Q: What does r2SCAN+rVV10 give for AgCu3Ba2Sb4 (P-4m2, No. 115)?
A: The unscreened intraband plasma energy is 4.38 eV, the lowest principal unscreened plasma frequency is 2.47 eV, the lowest plasmon energy ħω_pl is 12.11 eV, the solar-weighted absorptance of an optically thick sample is 50 %, the visible light transmittance of a 10 nm film is 35 % and the width of the hyperbolic frequency range is 0.15 eV.

Q: What does r²SCAN give for Sn2Pd4Mg3 (P-3m1, No. 164)?
A: The unscreened intraband plasma energy is 6.09 eV, the lowest principal unscreened plasma frequency is 4.78 eV, the lowest plasmon energy ħω_pl is 14.17 eV, the plasmonic figure of merit −ε′/ε″ at 633 nm is 0.79, the solar-weighted absorptance of an optically thick sample is 33 % and the visible light transmittance of a 10 nm film is 51 %.

Q: What does r²SCAN give for IrV7 (I4/mmm, No. 139)?
A: The unscreened intraband plasma energy is 5.15 eV, the lowest principal unscreened plasma frequency is 4.17 eV, the lowest plasmon energy ħω_pl is 10.90 eV, the plasmonic figure of merit −ε′/ε″ at 633 nm is 0.07, the solar-weighted absorptance of an optically thick sample is 35 % and the visible light transmittance of a 10 nm film is 16 %.

Q: What does r2SCAN+rVV10 give for PtBaBr5 (C2/c, No. 15)?
A: The unscreened intraband plasma energy is 2.51 eV, the lowest principal unscreened plasma frequency is 0.07 eV, the lowest plasmon energy ħω_pl is 2.32 eV, the above-plasmon transparency window width is 0.35 eV, the solar-weighted absorptance of an optically thick sample is 66 % and the visible light transmittance of a 10 nm film is 84 %.